Simulation summary

With r²SCAN, we obtain for Sn₁₂Pd₄Y [#204] a wavelength (dip in reflectance) of 740 nm and a reflectance (dip in reflectance) of 66 %. Calculations on In₄Pd₂LaSr [#38] with r²SCAN yield a wavelength (dip in reflectance) of 660 nm and a reflectance (dip in reflectance) of 52 %. Calculations on RuTh₂Se [#166] with r2SCAN+rVV10 yield a wavelength (dip in reflectance) of 460 nm and a reflectance (dip in reflectance) of 39 %. With r²SCAN, we obtain for InZnZr [#194] a wavelength (dip in reflectance) of 480 nm and a reflectance (dip in reflectance) of 42 %. Calculations on Au₃LaCa₂ [#65] with r²SCAN yield a wavelength (dip in reflectance) of 440 nm and a reflectance (dip in reflectance) of 20 %. Calculations on ZnZrGe [#129] with r²SCAN yield a wavelength (dip in reflectance) of 390 nm and a reflectance (dip in reflectance) of 47 %. With r²SCAN, we obtain for ZnAuAgZr [#216] a wavelength (dip in reflectance) of 470 nm and a reflectance (dip in reflectance) of 38 %. Calculations on Tm [R-3m] with r²SCAN yield a wavelength (dip in reflectance) of 530 nm and a reflectance (dip in reflectance) of 51 %.